Calculated properties

compound & space group & system & theory & remark & result \\
\hline
Ba2PbSnO6 & Fm-3m & - & DFT (PBE) & - & K_0 114 GPa \\
Ga3PAsSb & Imm2 & +0.5% biaxial strain in the (001) plane & DFT (PBEsol) & - & calculated direct gap E_g,dir 0.239 eV \\
ordered Hg0.5Zn0.5S & P3m1, trigonal & - & Stillinger-Weber (force field) & - & arithmetic mean of the Voigt and Reuss shear moduli 28.08 GPa; VRH-averaged elastic modulus E 76.04 GPa; C11 130.3 GPa; C12 67.34 GPa; C13 63.87 GPa; C33 130.1 GPa \\
intermetallic MnCoPd3Fe3 & P-4m2, tetragonal & - & SevenNet-l3i5 (machine-learned potential) & without LO-TO splitting & maximum zone-center phonon frequency (no LO-TO splitting) 264 cm-1 \\